Simulation summary

NiBF5 (C2/c), O substituting for F (site 1 of 3), 1 in 20 by r2SCAN+rVV10 (remark: not the ground state) → calculated largest gap near EF 1.403 eV, calculated energy separation between the highest filled and lowest empty states 1.403 eV